DFT results

Formula & Space group & Case & Theory & Remark & Result \\
\hline
a-InGaZnO$_{4}$ at a low density of 5.53 g/cm³ & - & O atom (bonded to 1 In and 2 Ga; 2.73 Å from the defect) at an O vacancy holding two H (charge 0; as two H on metals; the missing O was bonded to 2 In and 2 Zn; nearest metals In at 2.0 Å, Zn at 2.2 Å, In at 2.3 Å, Zn at 2.5 Å and Zn at 3.5 Å) & LAK on r2SCAN geometries & such values missed their lab check; a learned potential made the glass & quadrupole coupling C_Q of ¹⁷O 5.02 MHz \\
CF$_{4}$/β-Si$_{3}$N$_{4}$(0001) adsorption system with site densities of 6.0 per nm² for OH and 6.0 per nm² for NH & - & molecular adsorption, coverage 0.67 nm⁻² & r2SCAN+rVV10 & the surface is metastable, as it has a lower form & shortest nonbonded distance from adsorbate F to surface H 2.44 Å; largest change in C-F bond length on adsorption 0.013 Å \\
clean Al(111) surface & - & surface Al atom (bonded to 6 Al, and to N of the adsorbate; 0.3 Å above the adsorbate-free surface's top heavy atom) beside intact adsorbed NH3, coverage 0.91 × 10¹⁴ cm⁻² & PBEsol ΔSCF on r2SCAN+rVV10 geometries & its lab check passed, but had no case like this & core-level Al 2p3/2 binding energy (from the Fermi level, calibrated to one measured line) 73.10 eV; core-level Al 2p3/2 binding-energy shift (relative to the substrate's own line) 0.46 eV \\
amorphous InGaO_x (In/Ga = 3/1) & - & O atom (bonded to 3 In at 2.03 to 2.21 Å), quenched structure 3, no defects & r2SCAN with semicore states & such values missed their lab check; a learned potential made the glass & quadrupole coupling C_Q of ¹⁷O 4.36 MHz \\
clean Mo(110) surface & - & adsorbed product of the step SiH3(NiPr2) → SiH3* + NiPr2*, coverage 0.89 × 10¹⁴ cm⁻² & r2SCAN on r2SCAN+rVV10 geometries & the product may have lower forms & work function with the adsorbate 3.66 eV \\
elementary step *SiBrCl$_{3}$ → *SiCl$_{3}$ + *Br on the Si/Ti-terminated (131) facet of TiSi$_{2}$ (C54 structure, a < b < c) & - & - & rev-vdW-DF2 & this method missed its lab check; no saddle was found on the path & energy of the proposed path's top above the adsorbed reactant 0.01 eV; energy of the proposed path's top relative to the gas-phase reactant -0.92 eV \\
niobium & Im$\bar{3}$m & B interstitial defect & r2SCAN & not checked against measurements & formation energy relative to that of B's most stable site 0.00 eV \\
clean W(110) surface & - & reaction 2 SiC4H11O3* → SiC4H10O3* + C4H10 + SiH2O3* at a full inhibitor layer of butyltrihydroxysilane (bound by Si(nBu)(OH)3 → SiC4H11O3* + ½ H2; 5.4 per nm²), cell footprint 1.48 nm² & r2SCAN+rVV10 & this method missed its lab check on layers' densities and losses; other bonds change too & activation barrier 2.34 eV \\